compound & case & theory & remark & transition level above valence band of amorphous InGaZnO4 (+4/+3) [eV] \\
\hline
O-deficient site (V_O) with added N close to the a-SiO2/a-InGaZnO4 interface & 0.8 Å into the amorphous InGaZnO4 from interface 1 & HSE & one site in one model; the glass itself may hold the carrier; the passivant doesn't stay bonded at the defect; includes a wider rearrangement of the stack; an unsure charge correction; its depth differs with its charge; this method missed its lab check & 1.95 \\